First-principles data

triclinic H5As3O10 (P-1), neutral O monovacancy (site 2 of 5), 36-site supercell, all Δμ = 0 relative to the elemental phases / r²SCAN (remark: doubtful: it includes the strain energy of another functional's geometry) / formation energy 2.78 eV
Co3NiSi4 (R3), neutral Si vacancy (next to 6 Co, 1 Ni and 6 Si), 32-atom cell, from the pure elements / PBE / formation energy 1.31 eV
rhombohedral AlB3P2As2 (R3m), neutral antisite Al on the As sublattice (3-fold site), 32-site supercell, all Δμ = 0 relative to the elemental phases / LDA / formation energy 2.20 eV
rhombohedral AlBNSb (R3m), neutral B monovacancy, 28-site supercell, all Δμ = 0 relative to the elemental phases / PBE (remark: doubtful: it includes the strain energy of another functional's geometry) / formation energy -1.36 eV
rhombohedral CrGaO3 (R3c), neutral Cr monovacancy, 40-site supercell, all Δμ = 0 relative to the elemental phases / r²SCAN / formation energy 7.23 eV
ZnSiN2 (R3m), neutral Zn-on-Si antisite, 28-atom cell, from the pure elements / PBEsol / formation energy 1.87 eV
β-GaS (P63/mmc), neutral S vacancy, under +1% of biaxial strain in the (0001) plane, 32-atom cell, Ga-rich / PBE+D3(BJ) / formation energy 1.72 eV
TiTaAlC (P63mc), neutral Ta-on-Ti antisite, 32-atom cell, from the pure elements / PBE / formation energy 0.42 eV
orthorhombic Si2N2O (Cmc21), neutral Si self-interstitial, 40-site supercell, all Δμ = 0 relative to the elemental phases / PBEsol / formation energy 5.12 eV
monoclinic SnSi6Ge7 (Cm), neutral Ge self-interstitial, 42-site supercell, all Δμ = 0 relative to the elemental phases / PBE / formation energy 2.45 eV
tetragonal TlInTe5 (I-4), neutral Te monovacancy (4-fold site), 28-site supercell, all Δμ = 0 relative to the elemental phases / PBEsol / formation energy 1.60 eV
rhombohedral Li8PbO6 (R-3), neutral Li monovacancy (3-fold site), 30-site supercell, all Δμ = 0 relative to the elemental phases / PBEsol / formation energy 4.23 eV
trigonal InGa3Al2N6 (P3m1), neutral Ga monovacancy (site 3 of 3), 36-site supercell, all Δμ = 0 relative to the elemental phases / PW91 (remark: doubtful: it includes the strain energy of another functional's geometry) / formation energy 6.84 eV
tetragonal Hf3TiO8 (I-42m), neutral O monovacancy (4-fold site), 24-site supercell, all Δμ = 0 relative to the elemental phases / MACE-MPA-0 (machine-learned potential) / formation energy 5.11 eV
Pt2Ge (P31m), neutral Ge vacancy (site 1 of 2), 27-atom cell, Pt-rich / PBEsol / formation energy 1.60 eV
rhombohedral RuNi (R-3m), neutral Ni monovacancy, supercell size: 32 atoms, chemical potential limit: Ni-rich / SevenNet-0 (machine-learned potential) / formation energy 1.42 eV
orthorhombic La2CuO4 (Cmce), neutral O monovacancy (5-fold site), 28-site supercell, all Δμ = 0 relative to the elemental phases / SevenNet-l3i5 (machine-learned potential) / formation energy 3.95 eV
GaAl2AsSb2 (Cm), neutral Ga-on-As antisite, 30-atom cell, from the pure elements / PBE (remark: doubtful: it includes the strain energy of another functional's geometry) / formation energy 1.98 eV
rhombohedral ZnZrO3 (R3c), neutral antisite Zr on the Zn sublattice, 40-site supercell, all Δμ = 0 relative to the elemental phases / PET-OMat-S+D3(BJ) (machine-learned potential) / formation energy -2.03 eV
Al2AsP (P-4m2), neutral Al-on-As antisite, 32-atom cell, from the pure elements / MACE-MPA-0 (machine-learned potential) / formation energy 2.68 eV
Ga2AlN2P (Cm), neutral P-on-Al antisite (3-fold site), 24-atom cell, from the pure elements / SevenNet-l3i5 (machine-learned potential) / formation energy 2.67 eV
trigonal SnPtS2Se2 (P3m1), neutral antisite Se on the Pt sublattice, 24-site supercell, all Δμ = 0 relative to the elemental phases / LDA (remark: doubtful: it includes the strain energy of another functional's geometry) / formation energy 1.64 eV
orthorhombic HfZrO4 (Cmmm), neutral O monovacancy (next to 2 Hf and 1 Zr), 24-site supercell, all Δμ = 0 relative to the elemental phases / PBE / formation energy 6.84 eV
Al2Ni (P-3m1), neutral H interstitial, 27-atom cell, Ni-rich / LDA (remark: doubtful: it includes the strain energy of another functional's geometry) / formation energy -0.18 eV
TiNbC2 (P4/mmm), neutral Nb vacancy, 32-atom cell, from the pure elements / MACE-MPA-0 (machine-learned potential) / formation energy 6.13 eV
hexagonal graphite (C), neutral vacancy (site 1 of 2), 48-site supercell, all Δμ = 0 relative to the elemental phases / rev-vdW-DF2 / formation energy 7.99 eV
Li (Im-3m), neutral Li interstitial, 32-atom cell, from the pure elements / WC (remark: doubtful: it includes the strain energy of another functional's geometry) / formation energy 0.65 eV
TiSnS3Se (P3m1), neutral O interstitial, under +1.6% of biaxial strain in the (0001) plane, 24-atom cell, from the pure elements / r2SCAN+D3(BJ)-ATM (remark: doubtful: it includes the strain energy of another functional's geometry) / formation energy -1.00 eV
trigonal Ga2AlPAs2 (P3m1), neutral antisite As on the Ga sublattice (next to 4 As), 24-site supercell, all Δμ = 0 relative to the elemental phases / PBEsol / formation energy 2.02 eV
rock-salt LiH, neutral H monovacancy, supercell size: 54 atoms, chemical potential limit: Li-rich / PBE / formation energy 0.54 eV
SnSi5C6 (P3m1), neutral Si vacancy (site 1 of 5), 48-atom cell, from the pure elements / LDA (remark: doubtful: it includes the strain energy of another functional's geometry) / formation energy 7.16 eV
cubic Mg3ZnO4 (Pm-3m), neutral O monovacancy (next to 4 Mg and 2 Zn), 32-site supercell, all Δμ = 0 relative to the elemental phases / MACE-MPA-0 (machine-learned potential) / formation energy 6.11 eV